Simulation summary

FeB-type TiSi (Pnma), (001) surface, 9.9 Å film by rev-vdW-DF2 (remark: doubtful: it includes the strain energy of another functional's geometry) => γ_surf 2.7 J m⁻²